Calculated properties

| Formula | System | Functional | Wiberg bond index (WBI) for Mn–O(carboxyl) | Mn-N(amine) bond order (Wiberg) | WBO(Mn–OH) | WBI_min(Mn–OH2) | max Wiberg BO for Mn–aqua bonds |
|---|---|---|---|---|---|---|---|
| [Mn(C2H4NO2)(OH)(H2O)3]⁰(aq) | distorted octahedral, sextet, ligand bound by 1 amine N and 1 carboxyl O; ligand, in any protonation state: glycinate | ωB97M-V/SMD//B3LYP-D4 with no outer waters | 0.17 | 0.17 | 0.31 | 0.10 | 0.12 |